Simulation summary

According to an independent-particle absorption spectrum with spin-orbit coupling (PBE, with HSE06's shift), Rb2GeTeO6 (space group R3, rhombohedral) (gap: HSE06, wavelength: 589, thickness: 500) has a calculated height of the onset of absorption above the band gap with spin-orbit coupling of 0.56 eV, a spread of the onset of absorption between polarisations with spin-orbit coupling of 0.02 eV, an absorption coefficient at 589 nm with spin-orbit coupling of 0.00 per μm, a limiting solar efficiency of a film 500 nm thick with spin-orbit coupling of 0.0 %, a refractive index at 589 nm with spin-orbit coupling of 1.82 and a birefringence at 589 nm with spin-orbit coupling of 0.040.